Calculated properties

PbSiO4 (#109) | DFT (r2SCAN) | calculated density: 7.586 g cm⁻³ | mean nearest-neighbour (NN) spacing: 1.813 Å | lattice parameter a: 6.561 Å | unit cell dimension c: 6.087 Å | mean interatomic distance between lead and its 6 nearest neighbouring atoms: 2.130 Å | mean interatomic distance between silicon and its 6 nearest neighbouring atoms: 1.860 Å